compound & case & theory & remark & closest selenium–oxygen distance, charge state +6 [Å] & magnitude of the Se displacement from its lattice site for defect charge +6 [Å] & closest selenium–oxygen distance, charge state +4 [Å] & magnitude of the Se displacement from its lattice site for defect charge +4 [Å] & closest selenium–oxygen distance, charge state +3 [Å] & magnitude of the Se displacement from its lattice site for defect charge +3 [Å] \\
\hline
zircon (ZrSiO4) & selenium dopant on an oxygen site & DD-RSH-CAM & this charge state isn't settled & 1.62 & 1.53 & 1.69 & 1.15 & 1.73 & 0.91 \\